First-principles data

crystal & space group & system & theory & result \\
\hline
Zr5SiN8 & R-3m & - & PET-OMAD-S (machine-learned potential) & lowest zone-center optical phonon frequency (negative if imaginary) -124.4 1/cm \\
Cd3SSeTe & P3m1 & +3% (0001) biaxial strain, out-of-plane dimension fixed & DFT (PBEsol) & lowest zone-center optical phonon frequency (negative if imaginary) 32.48 1/cm \\
Al4Se3S & P3m1 & - & PET-MAD-S 1.6+D3(BJ) (machine-learned potential) & lowest zone-center optical phonon frequency (negative if imaginary) 26.79 1/cm \\
PbSn & R-3m & +3% biaxial strain in the (10-10) plane & DFT-LDA & lowest zone-center optical phonon frequency (negative if imaginary) 18.64 1/cm \\
silver chromium disulfide (AgCrS2) & R3m & (0001) biaxial strain, ε = +2% & r2SCAN meta-GGA & lowest zone-center optical phonon frequency (negative if imaginary) 29.22 1/cm \\
NbP & I41md & -2% biaxial strain in the (001) plane & DFT (PBEsol) & lowest zone-center optical phonon frequency (negative if imaginary) 186.8 1/cm \\
AlNiIrCu & R3m & - & SevenNet-l3i5 (machine-learned potential) & lowest zone-center optical phonon frequency (negative if imaginary) 80.66 1/cm \\
half-Heusler HfPtGe & F-43m & - & PW91 & lowest zone-center optical phonon frequency (negative if imaginary) 163.6 1/cm; linear birefringence (e-ray index minus o-ray index) 0.000 \\
A7 elemental antimony & - & uniaxially strained by +1.5% along [0001] & PET-OMat-S (machine-learned potential) & lowest zone-center optical phonon frequency (negative if imaginary) 119.3 1/cm \\
BaKF3 & Pm-3m & - & PET-MAD-S 1.6 (machine-learned potential) & lowest zone-center optical phonon frequency (negative if imaginary) -158.0 1/cm \\
thallium gallium sulfide (TlGaS2) & - & freestanding sheet, constrained to the TlGaSe2 lattice & PET-OMAD-S (machine-learned potential) & lowest zone-center optical phonon frequency (negative if imaginary) 45.80 1/cm \\
NaLiAg2Te2 & P-3m1 & - & PET-OMat-S (machine-learned potential) & lowest zone-center optical phonon frequency (negative if imaginary) 26.94 1/cm \\
AlMoCo4 & F-43m & - & PET-OMat-S (machine-learned potential) & lowest zone-center optical phonon frequency (negative if imaginary) -92.04 1/cm \\
cesium lead trichloride (CsPbCl3) & Pm-3m & constrained to the CsPbBr3 lattice & PET-OMAD-S (machine-learned potential) & lowest zone-center optical phonon frequency (negative if imaginary) -46.68 1/cm \\
CuNaSe & P4/nmm & uniaxially strained by +2.4% along [110] & RPBE & lowest zone-center optical phonon frequency (negative if imaginary) 42.40 1/cm \\
HgSrPBr & Pmm2 & uniaxially strained by -1% along [010] & PBE+D3(BJ) & lowest zone-center optical phonon frequency (negative if imaginary) 42.20 1/cm \\
WMo2 & P-3m1 & +0.5% biaxial strain in the (0001) plane & EAM (force field) & lowest zone-center optical phonon frequency (negative if imaginary) 156.8 1/cm \\
wurtzite InAs & P63mc & +0.75% shear strain between [1-100] and [11-20] & DFT (PBEsol) & lowest zone-center optical phonon frequency (negative if imaginary) 37.37 1/cm \\
Zn2CdMg3Te6 & P3m1 & - & DFT (PBEsol) & lowest zone-center optical phonon frequency (negative if imaginary) 15.95 1/cm \\
Hg3SeTe2 & P-3m1 & - & DFT (PBEsol) & lowest zone-center optical phonon frequency (negative if imaginary) -35.95 1/cm \\
Nb4V2C3 & P-3m1 & - & PET-OMat-S (machine-learned potential) & lowest zone-center optical phonon frequency (negative if imaginary) 32.07 1/cm \\
GeSi3 & P3m1 & -1% biaxial strain in the (10-10) plane & DFT (PBE) & lowest zone-center optical phonon frequency (negative if imaginary) 80.71 1/cm \\
ordered W0.5Mo0.5 & Cmmm & uniaxially strained by -1.6% along [001] & PET-OMat-S (machine-learned potential) & lowest zone-center optical phonon frequency (negative if imaginary) 142.9 1/cm \\
ordered Ga0.5Al0.5Sb & P-4m2 & uniaxially strained by +2% along [110] & DFT-LDA & lowest zone-center optical phonon frequency (negative if imaginary) 58.08 1/cm \\